First-principles data

Crystal; Space group; Functional; ε_elec from r2SCAN
BaBr₂·H₂O; P2₁/m, No. 11; r²SCAN; 3.07
CsLiCl2; P4/nmm; r²SCAN; 2.58
Li2TiF6; P-31m; r²SCAN; 2.46
RbBa3(N3)Te3; P2/m; r²SCAN; 4.37
chalcopyrite AlCuS₂; -; r²SCAN; 6.00
Cu5In2Al3O10; P-1; r²SCAN; 5.10
calcite-type AlBO3; R-3c; r²SCAN; 3.04
scheelite-type WBaO₄; -; r²SCAN; 3.27